First-principles data

PBEsol ΔSCF on r2SCAN+rVV10 geometries run on amorphous HfO2 with 6.7 F per nm², surface Hf atom (bonded to 3 O and 3 F, and to O of the adsorbate; 2.7 Å below the adsorbate-free surface's top heavy atom) beside intact adsorbed Mo(CO)6, coverage 0.84 per nm² (remark: its lab check passed, but had no case like this; one small patch, and a learned potential made the glass; the surface is metastable, as it has a lower form; its calibration, in a metal, may not carry over; less sure for a transition metal in a compound) finished: Hf 4f7/2 BE (vs. E_vac of the adsorbate-free surface, one-point calibration to experiment) = 22.31 eV